DFT results

formula  case  functional  remark  XPS chemical shift ΔEb of the O 1s level relative to its mean in the defect-free film [eV]
amorphous InGaZnO4 generated with a cooling rate of 3 K/ps  O atom (neighbours Ga at 1.83 Å (which has 4 O), In at 2.07 Å (5 O), Zn at 2.31 Å (5 O); 2.54 Å from the defect) at interstitial H (charge -1; as H on metal; nearest metals Zn at 1.6 Å, Zn at 1.8 Å, Ga at 2.8 Å, Ga at 3.0 Å and In at 3.1 Å)  LAK ΔSCF on r2SCAN geometries  not checked against measurements; a learned potential made the glass; usually not the lowest form at this charge; without the cell's charged background, about 0.2 eV higher per unit of positive charge  -0.81